Simulation summary

r2SCAN gives Au8Ag in I4/mmm (-1% uniaxial strain along [110]) a computed energy gap of 0.00 eV.